Q: What does DFT (r2SCAN) give for CaScNi2Ga (Imm2, no. 44)?
A: The interband ε2 (0.5 eV) is 49, the interband ε2 (0.75 eV) is 37, the interband ε2 (1 eV) is 22, the interband ε2 (1.25 eV) is 20, the interband ε2 (1.5 eV) is 18 and the interband ε2 (2 eV) is 17.